According to PBE+D3(BJ), InGaNSb (R3m) (+2.4% biaxial strain in the (10-10) plane) (remark: doubtful) has a Fermi-surface average of v<sub>F</sub> of 4.603 10⁵ m/s.

According to GGA-PBE, CrWO<sub>4</sub> (Cmmm, no. 65) (remark: doubtful: the cell's symmetry or starting geometry may have kept it from a lower structure) has a DOS within ~0.4 eV of E<sub>F</sub> of 0.190 states/eV per atom and a largest single-site spin moment (m<sub>max</sub>) of 2.283 μ_B.